compound; symmetry; system; method; static dielectric constant
rhombohedral MgCdZn3S5; R3m; (0001) biaxial strain, ε_∥ = +2%, ε_⊥ = 0; r2SCAN meta-GGA; 8.8